First-principles data

r²SCAN+rVV10 gives C20H24N6NiO4 (P-1) an E_form of -0.11 eV atom⁻¹.
r²SCAN+rVV10 predicts that C9H7ClN2 (P-1) has an E_form of -0.03 eV atom⁻¹.
DFT (r2SCAN) predicts that Ce3In5 intermetallic (Cmcm) has an E_form of -0.60 eV atom⁻¹.
DFT (r2SCAN) gives Y2Ag7 intermetallic (Cmcm) an E_form of -0.22 eV atom⁻¹.
DFT (r2SCAN) gives HfTaNi6 (P-6m2) an E_form of -0.41 eV atom⁻¹.
r²SCAN+rVV10 predicts that lutetium bismuth gallium sulfide (Lu2BiGaS6) (P21/m) has an E_form of -1.47 eV atom⁻¹.
r²SCAN+U gives K3UGe2O8 (P-3m1) an E_form of -2.38 eV atom⁻¹.
DFT (r2SCAN) predicts that palladium phosphide (Pd4P) (Pm) has an E_form of -0.41 eV atom⁻¹.